r2SCAN meta-GGA predicts that SrCa4CdTe6 (C2/m) has an E_f of -1.66 eV/atom.
r²SCAN+D3(BJ) gives Ga2AlB2As5 (Cm) an E_f of -0.20 eV/atom.
PET-MAD-S 1.6 (machine-learned potential) gives VCuAl2 (P4/mmm) an E_f of -0.27 eV/atom.
r2SCAN meta-GGA predicts that CsLiHgSe2 (I-4m2) has an E_f of -1.06 eV/atom.
r2SCAN meta-GGA gives Cs4CuBr3 (Cmmm) an E_f of -1.44 eV/atom.
RPA@r²SCAN predicts that RuRh2Pt (I-4m2) has an E_f of 0.00 eV/atom.
GGA-PBEsol gives TaVMoCu (F-43m) an E_f of 0.13 eV/atom.
r²SCAN+SOC gives Hf2WAl3 (R-3m) an E_f of -0.40 eV/atom.